When alpha-elemental tin in Fd-3m is calculated with PET-OMAD-S (machine-learned potential), the estimated Vickers hardness (empirical correlation) is 2.787 GPa, the aggregate compressional wave velocity V<sub>P</sub> is 3.423 km/s, the isotropic aggregate V<sub>S</sub> is 1.805 km/s and the θ<sub>D</sub> from the mean sound velocity is 184.0 K. When it is measured, the Debye temperature is 210 K (gray). When Sn (I41/amd) is measured, the Vickers hardness is 5 kgf/mm², the longitudinal speed of sound is 3.32 km/s (298 K) and the transverse speed of sound is 1.7 km/s (approximate).
We ran DFT-PBEsol on copper in Fm-3m (under biaxial strain of +2% in the (001) plane, other dimensions fixed) and found that its mean NN distance is 2.541 angstrom, its shortest center-to-vertex distance in the Cu coordination polyhedron is 2.541 angstrom and its longest Cu bond length in the first coordination shell is 2.566 angstrom.